third intermediate in the aqueous cleavage of the Si-N bond of SiF3-NH2 (a cluster model of silicon nitride) by acid hydrolysis with H3O⁺, 3 further explicit waters, etchant at 1 mol/L, associative path; at this point: adduct by ωB97M-V/SMD//B3LYP-D4 → Wiberg bond index of the Si–N bond to the leaving group 0.47, net atomic charge of the silicon centre from intrinsic atomic orbitals 2.04 e, charge of the departing N atom in the intrinsic atomic orbital basis -0.78 e, Wiberg bond index (WBI) for the new Si-O bond 0.69